Formula	Space group	Case	Method	Remark	Result
Al	Fm-3m	Ru-Ru pair (Ru on Al's site), 108-site supercell	DFT-r2SCAN	not checked against measurements; the interaction reaches far, so further shells and periodic images may matter; may not be converged with the k-mesh; only an order of magnitude, with no vibrational entropy	log₁₀ K_eq for the pairing reaction X + Y ⇌ XY at 100 °C (dilute limit, concentrations normalized per host atom) 2.3; log₁₀ K_eq for the pairing reaction X + Y ⇌ XY at 400 °C (dilute limit, concentrations normalized per host atom) 1.9
HF on clean TiC(100)	-	not dissociated, surface concentration 0.82E14 cm-2	vdW-DF2	at best metastable, as a reacted form is lower in r2SCAN+rVV10	d_min(F_ads-Ti_surf) 2.51 angstrom